DFT results

When the band of the Hf-O stretch of O bonded to C and Hf (mixed with the Hf-C stretch of CH3 bonded to Hf; one mode per cell) at the reacting site after the step O-H* + Hf(MeCp)2Me(OMe) → O-Hf(MeCp)Me(OMe)* + MeCpH on low-cristobalite SiO$_2$(101) (single-silanol coverage: 4.9 nm⁻²) (1.6 nm² surface cell) is calculated with r2SCAN+rVV10 (remark: such values missed their lab check in r2SCAN+rVV10; the product may have lower forms), the harmonic vibrational wavenumber ν̃ is 468 cm-1 and the harmonic frequency with H replaced by D is 417 cm-1.
When the activated complex through which SiH$_3$F and BH$_3$ exchange ligands in the gas phase to form SiH$_4$ and BH$_2$F (on the singlet potential energy surface) is calculated with ωB97X-D3(BJ), the B···F separation in the nascent bond is 1.54 Å and the MBO(B···F) for the bond being formed is 0.61.
We ran RPBE//r2SCAN+rVV10 on the reaction Br* + H* → HBr(g) (recombinative desorption) at two neighbouring top atoms (Si-Br and Si-H) on otherwise H-covered Si(111) (1.15 nm² cell) (remark: not checked against measurements) and found that its energy of reaction including desorption of the gaseous product is 2.81 eV, its E$_{adsorbed}$ products − E$_{reactants}$, before desorption is 2.88 eV and its E$_{des}$ of the gas-phase product is -0.07 eV.
We ran HISS on the Ni$_{i}$ defect in monoclinic HfO$_2$ [P2$_1$/c] (total magnetic moment 1 μB for q = +3 and 0 μB for q = +2) (remark: the host itself traps this carrier about as well; this method missed its lab check) and found that its (3+/2+) triple donor level above the valence band is 0.80 eV and its (3+/2+) triple donor level below the conduction band is 5.78 eV.
When a C atom (in C2H5; bonded to 2 H and C, and to Ga of the surface) of reacted GaEt3 (split into C4H10Ga (on O) and C2H5 (on Ga)) on bare β-Ga2O3(010) (coverage 0.73 per nm²) is calculated with PBEsol ΔSCF on r2SCAN+rVV10 geometries (remark: not checked against measurements; the surface is metastable, as it has a lower form; other products may be lower), the carbon 1s core-level binding energy shift relative to C with 2 H, C and Ga neighbours in gaseous triethylgallium is -0.11 eV.
When the reaction NiCpN* → Ni(Cp)* + N* on Al-terminated Ni2Al3(10-11) is calculated with RPBE//rev-vdW-DF2, the forward activation barrier from the adsorbed reactant is 0.33 eV.
We ran r2SCAN+rVV10 on Na on Cd's site in zinc-blende CdTe [F-43m] and found that its sodium Bader net charge at a total defect charge of -1 is 0.81 e.
When the band of the bend of OH bonded to two Al (the 3rd highest in wavenumber of 3 such; one mode per cell) at the reacting site before the step O-H* + HfBr4 → O-HfBr3* + HBr on hydroxyl-terminated α-Al$_2$O$_3$(0001) (15.3 μ-OH/nm²) (1.4 nm² surface cell) is calculated with PBEsol (remark: not checked against measurements; less sure, as it couples to atoms that were held; rough, from few k-points), the in-plane infrared intensity I$_x$ + I$_y$ per cell is 680 km/mol.
We ran TASK on V_Ga near the a-Al$_2$O$_3$/a-InGaZnO$_4$ interface (2.2 Å from interface 1 on the amorphous InGaZnO$_4$ side) (remark: one site in one model; a metastable level in HSE06; the glass itself may hold the carrier; includes a wider rearrangement of the stack; the same calculation in HSE06 missed its lab check) and found that its +3/+2 trap level above the valence band edge of amorphous InGaZnO$_4$ is 0.18 eV.
We ran PBE0-D3(BJ)/SMD//B3LYP-D4 on the aqueous cleavage of the Ti-O bond of Ti(OH)3-OTi(OH)3 (a cluster model of TiO2) by water (3 further explicit waters, in pure water, hydrolysis) (remark: this method missed its lab check; the metal has fewer neighbors than in many solids, so may react far more easily than its film; the metal may hold too few waters; ωB97M-V's barriers on metals are below measured ones; forms with a further bridge, which can be much lower, were left out) and found that its log10 of the reaction rate per bond in 1/s from the Eyring equation for pure water at 25 °C is 4.1.
We ran r2SCAN ΔSCF on r2SCAN+rVV10 geometries on an F atom (bonded to Zr of the surface) of reacted hexafluorobutadiene (split into C4F4 (on O and Zr) and 2 × F (on Zr)) on clean monoclinic ZrO$_2$($\bar{1}$11) slab (areal coverage of 0.75 per square nanometer) (remark: not checked against measurements; other products may be lower) and found that its F 1s CLS relative to the F atom bonded to C in gas-phase C$_4$F$_6$, d(F–C) 1.31 Å is -6.00 eV, its initial-state part of the F 1s shift (relative to F bonded to C in gaseous C4F6, F-C 1.31 Å) is -3.90 eV and its final-state (screening) part of the F 1s shift (relative to F bonded to C in gaseous C4F6, F-C 1.31 Å) is -2.10 eV.
When one Kr atom in a-TiSi$_2$O$_6$ (lowest-energy solute site in one amorphous cell, centred 3.21 Å from the nearest atom of the solute-free host, minimum solute–host separation r(Kr–O) = 3.25 Å) is calculated with PBE0-D3(BJ) on r2SCAN+rVV10 geometries (remark: not checked against measurements; a learned potential made the glass), the solution energy E$_{sol}$ (gas-phase reference, negative = bound) is -0.31 eV.